Compound; Symmetry; System; Theory; Defect formation energy ΔHD,q (q = +1, EF = EV) [eV]; Defect formation energy ΔHD,q (q = 0, EF = EV) [eV]; Defect formation energy ΔHD,q (q = -1, EF = EV) [eV]
Y2Te3; No. 166; Ca(Y), in the growth that favours it most; r²SCAN+rVV10 with HSE06 band edges; 2.28; 1.56; 1.62